According to revPBE, Pd substituting for Pt in LiMg2Pt (R-3m) (under +2% of biaxial strain in the (111) plane, 25% Pd) has a density of states within about 0.4 eV of the Fermi energy of 0.372 states/eV per atom.
According to GFN1-xTB (tight binding), anti-CdI2-type Ti2O has a density of states within about 0.4 eV of the Fermi energy of 2.349 states/eV per atom.
According to vdW-DF-cx, a P atom occupying an O lattice site (site 1 of 3) in WIr3O8 (#65) (site fraction 1/16) has a density of states within about 0.4 eV of the Fermi energy of 0.397 states/eV per atom.
At the GGA-PBE level, Fe2Pt3PdNi2 (Cmmm) shows a density of states within about 0.4 eV of the Fermi energy of 0.923 states/eV per atom, a DOS spin polarization near E_F of -49.15 % and a max. atomic spin moment m_s of 3.221 μB.
At the r²SCAN+rVV10 level, a neutral Si vacancy (site 2 of 4) in CSi4 (C2/m) (30-atom cell) shows a density of states within about 0.4 eV of the Fermi energy of 0.098 states/eV per atom.
At the GGA-PBEsol level, an Al atom occupying a Ni lattice site in epsilon-FeSi-type NiSi (25% Al substitution) shows a density of states within about 0.4 eV of the Fermi energy of 0.393 states/eV per atom.
At the GGA-PBEsol level, an As atom occupying a Ge lattice site (site 3 of 4) in ordered Sn0.125Si0.375Ge0.5 (#156) (site fraction 1/16) shows a density of states within about 0.4 eV of the Fermi energy of 0.132 states/eV per atom.
According to r2SCAN meta-GGA, a Ti atom occupying a Zr lattice site (site 1 of 2) in Zr4WC5 (#166) (site fraction 1/16) has a density of states within about 0.4 eV of the Fermi energy of 0.211 states/eV per atom.
At the LDA+SOC level, PbSi5 (#156) shows a density of states within about 0.4 eV of the Fermi energy of 0.153 states/eV per atom.
At the GGA-PBEsol level, Nb substituting for Ta in Ta2VC3 (I4/mmm) (25% Nb) (remark: doubtful: the k-mesh, or the interpolation on it, may be too coarse) shows a density of states within about 0.4 eV of the Fermi energy of 0.451 states/eV per atom.
In the lab, Fe (γ (fcc), Fm-3m) shows an ordered moment of 0.7 μB (for Fe, approximate, metastable γ-Fe at low temperature). According to GGA-PBE, Fe (#139) has a density of states within about 0.4 eV of the Fermi energy of 1.269 states/eV per atom and a max. atomic spin moment m_s of 1.580 μB.
According to GFN1-xTB (tight binding), neutral Ge on the Si site (next to 1 Ge and 3 Sn) in ordered Si0.5Ge0.375Sn0.125 (#156) (32-atom simulation cell) has a density of states within about 0.4 eV of the Fermi energy of 0.127 states/eV per atom.
According to PBE+D3(BJ), B substituting for C (site 4 of 4) in Si3C2 (R3m) (6.25% B) has a density of states within about 0.4 eV of the Fermi energy of 0.176 states/eV per atom.
According to DFT-LDA, NbWSe2Te2 (#187) (remark: doubtful) has a density of states within about 0.4 eV of the Fermi energy of 0.493 states/eV per atom.
According to vdW-DF2, BaCaNb2O6 (#123) has a density of states within about 0.4 eV of the Fermi energy of 0.252 states/eV per atom.
According to r2SCAN meta-GGA, a neutral La vacancy in LaPd2Ga3 (P6/mmm) (36-atom cell) has a density of states within about 0.4 eV of the Fermi energy of 0.434 states/eV per atom.